Calculated properties

Crystal	Space group	System	lab value	Functional	Remark	Result
hafnon (hafnium orthosilicate)	-	Ru(Hf)	-	DD-RSH-CAM	less sure for a partly filled d or f shell	transition level ε(1-/2-) measured from the VBM 5.55 eV; transition level ε(1-/2-) measured down from the CBM 3.32 eV; transition level ε(2-/4-) measured from the VBM 8.00 eV; transition level ε(2-/4-) measured down from the CBM 0.86 eV
amorphous In-Ga-Zn-O (In:Ga:Zn = 5:1:3)	-	40 In atoms, melt-quench model no. 1, without defects	-	DFT-r2SCAN	such values missed their lab check, which had only other elements; a learned potential made the glass	mean absolute ¹¹⁵In NQCC (C_Q) over all In nuclei 178 MHz; mean absolute ¹¹⁵In C_Q of the 13 InO5 sites 217 MHz; mean absolute ¹¹⁵In C_Q of the 27 InO6 sites 159 MHz
Si at the (11-22)[1-100] symmetric tilt grain boundary in hcp Ru	-	substituting for Ru, 4.23 solute atoms per nm²	-	DFT-r2SCAN	-	shortest Si-Ru contact 2.46 Å; Bader charge of the Si solute 0.42 e; Δδn (normal expansion, relative to clean GB) -0.05 Å
Mo (molybdenum)	-	Fe(Mo)	-	RPBE	the same calculation in PBEsol missed its lab check	elastic dipole P, with Pij = P δij (positive for expansion of the host) -4.8 eV
Si (silicon)	-	F(i)–V(Si), total magnetization (μB): 0 for q = +1, 1 for q = 0	-	DFT-HSE06	-	transition level ε(1+/0) measured from the VBM 0.37 eV; donor ionization energy (1+/0) 0.77 eV
amorphous InGaZnO4 generated with a cooling rate of 3 K/ps	-	O atom (neighbours Zn at 2.14 Å (which has 4 O), In at 2.28 Å (6 O), In at 2.30 Å (6 O), In at 2.33 Å (6 O), In at 2.42 Å (6 O)), melt-quench model no. 4, without defects	-	HSE06 ΔSCF on r²SCAN geometries	not checked against measurements; a learned potential made the glass	ΔEB(O 1s) with respect to the pristine-film O average -0.35 eV
amorphous HfO2 and amorphous SiO2 between TiN(001) electrodes with 1.7 more O per nm²	-	O atom (bonded to 2 Si at 1.66 to 1.68 Å and 1 Ti at 2.41 Å; 2.3 Å into the amorphous SiO2 from the electrode's outer plane) in a stack	-	PBEsol ΔSCF on r²SCAN geometries	atoms' shifts narrowly missed their lab check; one small model of the interface; the oxide's binding energies are probably too high	O 1s XPS peak position in binding energy (EF = 0, calibrated to one measured peak) 532.98 eV
the aqueous half-reaction [SnCl4(H2O)2] + 2 e⁻ ⇌ [SnCl4]²⁻ + 2 H2O	-	-	-	ωB97M-V/SMD//B3LYP-D4 with 12 explicit outer waters plus a DLPNO-CCSD(T) correction found without them	the method's mean absolute error on like measurements is 0.09 V; a species may have a lower form	standard reduction potential vs. SHE -0.07 V
SiOCH, modeled as methylated amorphous SiO2 with 2.8 Si-CH3 and 1.4 OH per nm²	-	(tert-butyl)phosphine adsorbed, in-plane cell area 1.45 nm²	-	r²SCAN+rVV10	one patch of a glass that a learned potential made; the slab may have a lower form	closest approach of the molecule's P to any surface H atom 2.28 Å; total Bader charge of the adsorbed molecule 0.07 e
adsorbate-free β-Si3N4(0001)	-	C atom (bonded to 3 H, and to Si of the surface) of intact adsorbed InMe3, adsorbed at an areal density of 0.67/nm²	-	r²SCAN ΔSCF on r²SCAN+rVV10 geometries	its lab check passed, but had no case like this; the surface is metastable, as it has a lower form; partly dissociated, with a bond stretched by over 18%; at best metastable, as a reacted form is lower	binding energy Eb of the carbon 1s level with respect to the vacuum level of the surface without adsorbates (calibrated to one measured line) 289.71 eV
monoclinic hafnia	-	V(O)–Nb(Hf), O site surrounded by 4 Hf atoms averaging 2.20 Å away, m_tot(q = +1) = 0 μB, m_tot(q = 0) = 1 μB	-	DD-r²SCAN	such values missed their lab check	E_rel (q = +1, from the q = 0 geometry) 0.87 eV; Huang–Rhys factor in charge state +1, starting from the geometry of charge state 0 18; effective harmonic phonon energy of the q = +1 potential energy curve in the +1/0 configuration coordinate diagram 39 meV; E_rel (q = 0, from the q = +1 geometry) 0.86 eV; Huang–Rhys factor in charge state 0, starting from the geometry of charge state +1 19; effective harmonic phonon energy of the q = 0 potential energy curve in the +1/0 configuration coordinate diagram 37 meV
a-Ga2O3	-	O atom (bonded to 3 Ga; 3.60 Å from the defect) at interstitial H (charge +1; as a hydroxyl; nearest metals Ga at 2.5 Å, Ga at 2.6 Å, Ga at 2.9 Å, Ga at 3.0 Å and Ga at 3.3 Å)	-	DFT-r2SCAN	such values missed their lab check; a learned potential made the glass	¹⁷O quadrupolar coupling constant C_Q 4.83 MHz; asymmetry parameter η of the electric field gradient tensor 0.41
anatase polymorph of TiO2 with 1 O-site vacancy and substitution of 1 Ti by Ca per 8 formula units	-	lowest-energy configuration found, zero stress, space group Cm, ideal anatase axes with a ≤ b	-	r²SCAN+rVV10	this method missed its lab check; the anatase cell is probably only metastable; the cell is polar, so this may be a frozen ferroelectric's response	soft-mode frequency ωs in the a direction 119 cm⁻¹; soft phonon frequency for polarization along b 102 cm⁻¹; soft-mode frequency (E ∥ c) 335 cm⁻¹; soft-mode fraction of the ionic dielectric constant along a 0.31; soft-mode fraction of the ionic dielectric constant along b 0.19; soft-mode dielectric strength normalised to the sum over all polar phonons (E ∥ c) 0.12
Cl at an interstitial site in amorphous In-Zn oxide (In:Zn = 1:1 at. ratio)	-	at a site where it rests at charge -1 as a chloride ion, with Cl bonded to Zn at 2.51 Å, In at 2.58 Å, Zn at 2.70 Å, In at 2.80 Å, In at 2.89 Å, Fermi level at the conduction band minimum, against ½Cl2	-	HSE06 (relaxed in HSE06)	a learned potential made the glass; not checked against measurements; one site in one model	E_f (q = -1) -0.64 eV
SiC (silicon carbide)	P63mc, No. 186	Sn substituting for Si at the (0001) single Shockley-type stacking fault, (3,1) in Zhdanov notation,, 4H polytype, Zhdanov notation read toward the Si face, charge state 0, relative to the same defect at the bulk h site	-	PBEsol on rescaled r²SCAN geometries (VASP)	not checked against measurements	relative energy of the site in a cubic-stacked layer 0.9 Å from the fault centre towards the anion-terminated face 0.041 eV; site energy at 1.6 Å from the fault center toward the cation face (hexagonal stacking) -0.001 eV; site energy at 4.1 Å from the fault center toward the cation face (hexagonal stacking) 0.003 eV
Ta	Im-3m	Cu migration by the interstitial mechanism	-	DFT-r2SCAN	-	net Bader charge of the Cu atom in the transition state -1.16 e; μ(Cu) at the transition state 0.0 μB; defect relaxation volume in the saddle-point configuration 18.7 Å3; nearest copper-tantalum distance at the transition state 2.27 Å
aqueous conversion of [Mn(C3H2O4)(H2O)4] (octahedral, sextet, ligand bound by 2 carboxyl O) to [Mn(C3H2O4)(H2O)3] (trigonal bipyramidal, sextet, ligand bound by 2 carboxyl O)	-	balanced by liquid water; ligand, in any protonation state: malonate	-	PBE0-D3(BJ)/SMD//B3LYP-D4 with no outer waters	not checked against measurements	ΔG⦵ at 25 °C 4.2 kJ/mol
cation-codoped polar orthorhombic ZrO2 containing Mg (3.12% of cation sites) and Mo (3.12% of cation sites)	-	σ = 0, Zr30MgMoO64 SQS (one configuration), monodomain, direction 1 = longest axis, direction 3 = +P defined from the fluorite structure	-	r²SCAN+rVV10	not checked against measurements	elastic stiffness constant C44 83 GPa; elastic stiffness constant C55 82 GPa; elastic stiffness constant C66 117 GPa
c-boron nitride	-	V(B), charge -1, spin 1, about Cs symmetry, nucleus: B with 4 N at 1.49 to 1.58 Å, 3.06 Å from the atom with the most spin	-	DFT-HSE06	in a test radical the isotropic part was over 25% off the all-electron value	isotropic component of the boron-11 hyperfine interaction -6.20 MHz; dipolar hyperfine coupling T of ¹¹B (A∥ = a_iso + 2T) 0.84 MHz
free pair of neutral rhenium and lead atoms	-	lowest state found, referenced to the free atoms	-	scalar-relativistic Hartree-Fock	not checked against measurements; lacks spin-orbit coupling, which matters here	interaction energy ΔE_int at 1.2 Å 155.0 eV; interaction energy ΔE_int at 1.3 Å 104.6 eV; interaction energy ΔE_int at 1.4 Å 71.65 eV; interaction energy ΔE_int at 1.5 Å 49.31 eV; interaction energy ΔE_int at 1.6 Å 33.57 eV; interaction energy ΔE_int at 1.8 Å 15.28 eV
the gas-phase dissociation MoPhCl5 → MoPhCl4 + Cl	-	-	-	PBE0-D3(BJ)//ωB97X-D3(BJ)	not checked against measurements	BDE at 0 K 1.16 eV
TiN(001)/m-HfO2(010)/TiN(001) stack with 3.7 excess O nm⁻² and an interstitial N	-	1.7 angstrom from the electrode's outer atomic plane at interface no. 1, 9.4×10¹³ per square centimetre	-	DFT-r2SCAN	one site in one model; only its sign was checked against measurements	electron Schottky barrier shift (positive if the effective work function rises) 0.04 eV
the reaction Me-amd* + CH3OH* → HMe-amd* + CH3O* on Ir(111)	-	HMe-amd: N,N'-dimethylacetamidine, Me-amd: N,N'-dimethylacetamidinate	-	rev-vdW-DF2	-	d(O–H) at the transition state for the bond being cleaved 1.30 Å; N-H bond length in the transition state (forming bond) 1.20 Å; imaginary frequency of the transition state (magnitude, rigid slab) 365 cm⁻¹; net charge on the adsorbate at the saddle point (Bader partitioning) -0.23 e; ZPE correction to the forward barrier -0.10 eV
dissociative attachment process e + WH2F3 → H⁻ + WHF3 in the gas phase	-	-	-	B2GP-PLYP-D3(BJ)//ωB97X-D3(BJ)	not checked against measurements	thermochemical threshold Eth(0 K) 1.59 eV
C	Fd-3m	Fe on C's site	-	DFT-HSE06	this method missed its lab check on levels	300 K emission peak width (FWHM) for capture of a VBM hole by the -1 charge state 0.42 eV
Ni(cyclo[C(CHCH3)CHCHCHCH])* dissociation on Si-terminated NiSi2(111) (forming Ni* + cyclo[C(CHCH3)CHCHCHCH]*)	-	-	-	harmonic transition-state theory on RPBE//rev-vdW-DF2	-	log10 of the backward rate constant in site⁻¹ s⁻¹ at 300 °C and unit coverages 12.1
4-atom Ag cluster on a θ-TaN(0001) slab whose next N plane is replaced entirely by NH	-	energetically best mounded or standing shape	-	DFT-PBEsol	an idealized termination	shortest intracluster Ag–Ag distance 2.60 Å; shortest distance to a surface H atom 2.20 Å; net atomic charge summed over the cluster, Bader method -0.02 e; net spin magnetisation of the cluster by Hirshfeld partitioning 0.0 μB; adhesion energy relative to the free cluster frozen in its supported geometry (positive = bound) 1.04 eV
an extra Li atom in amorphous CaMgSi2O6	-	charge +1, mean over cells	-	r²SCAN+rVV10 on r²SCAN geometries	not checked against measurements; a learned potential made the glass	diffusion barrier for 10 Å of travel starting at the global-minimum site 1.11 eV
B2 IrAl	Pm-3m	-	a = 2.985 Å (B2)	DFT-r2SCAN	-	a-axis length 2.9936 Å
zinc-blende SiGe	-	F(i), an ordered alloy, charge +1, atom: F with 1 Si at 1.69 Å and 1 Ge at 1.97 Å, part of the defect	-	HSE06 ΔSCF on r²SCAN geometries	such values missed their lab check, which had only other elements; metastable, as the same atoms form a lower defect; one k-point can split like atoms by about 0.3 eV	F 1s core-level shift with respect to the fluorine interstitial in the -1 charge state 3.54 eV
amorphous Al2O3 surface bearing 7.2 OH groups per nm²	-	WCl5 adsorbed on a full inhibitor layer of bis(dimethylamino)dimethylsilane (bound by SiMe2(NMe2)2 + H* → SiC4H12N* + C2H7N; 1.8 per nm²), less one molecule per cell,, 1.11 nm² supercell, gas pressure 10 Pa	-	transition-state theory on r²SCAN+rVV10	not checked against measurements; one patch of a glass that a learned potential made; the slab has a lower form; with estimated vibrations	log10 θeq of the intact molecule at 400 °C, neglecting reactions -0.9
loss of one H atom from adsorbed SiH4 to the Rh(111) surface, leaving SiH3* and H*, at a silicon precoverage of 9.9 atoms per nm²	-	slab cell with a surface area of 1.01 nm²	-	rev-vdW-DF2	-	d(Si–H) at the transition state for the bond being cleaved 1.67 Å; imaginary frequency of the transition state (magnitude, rigid slab) 305 cm⁻¹; net charge on the adsorbate at the saddle point (Bader partitioning) -0.12 e; ZPE correction to the forward barrier -0.08 eV